formula	space group	method	energy of formation [eV per atom]
Ca2Pd3RhGe2P2	C2, monoclinic	DFT-PBEsol	-0.84